r2SCAN+rVV10 predicts that the short-circuited Pd/o-ZrO$_{2}$/Pd heterostructure (polar Pca2_1 phase, all layers (111)-oriented) (6 cation planes thick, fcc Pd strained to fit the film, abrupt single-domain model, polarization counted from cubic fluorite, planes counted from the interface that the polarization points away from) (remark: not checked against measurements) has an average cation Bader charge in cation layer 1 of 2.62 e, an average cation Bader charge in cation layer 2 of 2.68 e, an average cation Bader charge in cation layer 3 of 2.68 e, an average cation Bader charge in cation layer 4 of 2.68 e, an average cation Bader charge in cation layer 5 of 2.68 e and an average cation Bader charge in cation layer 6 of 2.57 e.
r2SCAN+rVV10 predicts that a short-circuited Pt(111)/wurtzite Al$_{0.67}$Sc$_{0.33}$N(0001)/Pt(111) capacitor (8 cation planes thick, ordered alloy with zigzag chains of the rarer cation, fcc Pt strained to fit the film, abrupt single-domain model, polarized from bottom to top, with one N vacancy in the outermost layer at the bottom interface, one per 55 Å², neutral cell, planes counted from the interface that the polarization points away from) (remark: not checked against measurements) has an average cation Bader charge in cation layer 1 of 2.20 e, an average cation Bader charge in cation layer 2 of 2.23 e, an average cation Bader charge in cation layer 3 of 2.23 e, an average cation Bader charge in cation layer 4 of 2.23 e, an average cation Bader charge in cation layer 5 of 2.23 e and an average cation Bader charge in cation layer 6 of 2.23 e.
r2SCAN+rVV10 predicts that a shorted metal-ferroelectric-metal structure of Pca2_1 Hf$_{0.5}$Zr$_{0.5}$O$_{2}$(001) with Ti-terminated TiN(111) as top and bottom electrodes (8 cation planes thick, ordered alloy, rock-salt TiN strained to fit the film, abrupt single-domain model, polarization counted from cubic fluorite, with 1/2 O removed and 1/2 F added for each outermost cation at its top interface, polarized away from the top interface, planes counted from the interface that the polarization points away from) (remark: not checked against measurements; the film became distorted at an interface) has an average cation Bader charge in cation layer 1 of 2.12 e, an average cation Bader charge in cation layer 2 of 2.66 e, an average cation Bader charge in cation layer 3 of 2.67 e, an average cation Bader charge in cation layer 4 of 2.67 e, an average cation Bader charge in cation layer 5 of 2.67 e and an average cation Bader charge in cation layer 6 of 2.64 e.
r2SCAN+rVV10 gives a wurtzite Al$_{0.67}$Sc$_{0.33}$N(0001) film sandwiched between Ta-terminated TaN(111) electrodes under short-circuit conditions (8 cation planes thick, ordered alloy with zigzag chains of the rarer cation, rock-salt TaN strained to fit the film, abrupt single-domain model, polarized from bottom to top, with one N vacancy in the outermost layer at the top interface, one per 55 Å², neutral cell, planes counted from the interface that the polarization points away from) (remark: not checked against measurements; the electrode is strained by up to 5.4%; an electrode reconstructed) an average cation Bader charge in cation layer 1 of 2.21 e, an average cation Bader charge in cation layer 2 of 2.23 e, an average cation Bader charge in cation layer 3 of 2.23 e, an average cation Bader charge in cation layer 4 of 2.23 e, an average cation Bader charge in cation layer 5 of 2.23 e and an average cation Bader charge in cation layer 6 of 2.23 e.
r2SCAN+rVV10 gives a zero-bias MIM junction of FE ZrO$_{2}$(001) (Pca2_1) with W(110) on both sides (8 cation planes thick, bcc W strained to fit the film, abrupt single-domain model, polarization counted from cubic fluorite, with 1/2 N added for each outermost cation at its top interface, polarized toward the top interface, planes counted from the interface that the polarization points away from) (remark: not checked against measurements) an average cation Bader charge in cation layer 1 of 2.45 e, an average cation Bader charge in cation layer 2 of 2.68 e, an average cation Bader charge in cation layer 3 of 2.68 e, an average cation Bader charge in cation layer 4 of 2.68 e, an average cation Bader charge in cation layer 5 of 2.68 e and an average cation Bader charge in cation layer 6 of 2.68 e.
r2SCAN+rVV10 gives a shorted capacitor of polar (Pca21) Hf0.5Zr0.5O2 (001) between W(110) electrodes (8 cation planes thick, ordered alloy, bcc W strained to fit the film, abrupt single-domain model, polarization counted from cubic fluorite, with Pt in place of the metal of the electrode's first plane at its top interface, polarized toward the top interface, planes counted from the interface that the polarization points away from) (remark: not checked against measurements; an electrode reconstructed) an average cation Bader charge in cation layer 1 of 2.47 e, an average cation Bader charge in cation layer 2 of 2.67 e, an average cation Bader charge in cation layer 3 of 2.67 e, an average cation Bader charge in cation layer 4 of 2.67 e, an average cation Bader charge in cation layer 5 of 2.67 e and an average cation Bader charge in cation layer 6 of 2.67 e.
r2SCAN+rVV10 predicts that a short-circuited capacitor of monoclinic P21/c HfO$_{2}$ (001) between Ta-terminated TaN(111) electrodes (8 cation planes thick, clamped to the polar phase's lattice, twofold axis a along the polar phase's long axis, rock-salt TaN strained to fit the film, abrupt single-domain model, planes counted from an interface, mean of both sides) (remark: not checked against measurements) has an average cation Bader charge in cation layer 1 of 2.17 e, an average cation Bader charge in cation layer 2 of 2.64 e, an average cation Bader charge in cation layer 3 of 2.64 e and an average cation Bader charge in cation layer 4 of 2.64 e.
r2SCAN+rVV10 gives ferroelectric t-PbTiO$_{3}$(001) (P4mm) between (001)-oriented gold plates with no voltage across them (16 cation planes thick, ending in TiO2 below and PbO above, fcc Au strained to fit the film, abrupt single-domain model, polarized toward the top interface, reached by spontaneous reversal from the opposite polarity, planes counted from the interface that the polarization points away from) (remark: not checked against measurements; the electrode is strained by up to 5.7%) an average cation Bader charge in cation layer 1 of 2.26 e, an average cation Bader charge in cation layer 2 of 1.44 e, an average cation Bader charge in cation layer 3 of 2.31 e, an average cation Bader charge in cation layer 4 of 1.43 e, an average cation Bader charge in cation layer 5 of 2.31 e and an average cation Bader charge in cation layer 6 of 1.43 e.
r2SCAN+rVV10 predicts that a shorted capacitor of polar (Pca21) Hf0.5Zr0.5O2 (001) on Ti-ended TiN(111) and under Mo(110) (8 cation planes thick, ordered alloy, rock-salt TiN and bcc Mo strained to fit the film, abrupt single-domain model, polarization counted from cubic fluorite, polarized away from the top interface, planes counted from the interface that the polarization points away from) (remark: not checked against measurements; the film became distorted at an interface) has an average cation Bader charge in cation layer 1 of 2.42 e, an average cation Bader charge in cation layer 2 of 2.67 e, an average cation Bader charge in cation layer 3 of 2.67 e, an average cation Bader charge in cation layer 4 of 2.67 e, an average cation Bader charge in cation layer 5 of 2.67 e and an average cation Bader charge in cation layer 6 of 2.64 e.